DFT results

TiZr₃Nb₂N₆ (space group P6̄m2) by DFT-HSE06 -> density of states within about 0.4 eV of the Fermi level 0.303 states/eV per atom
ScZrRuPt (space group F4̄3m), +1% biaxial strain in the (001) plane by SOGGA (remark: doubtful) -> energy relative to the unstrained cell -0.489 meV/atom